Computed values

[Tersoff (force field)] SiGe (Pm): volume per atom = 21.3 A^3/atom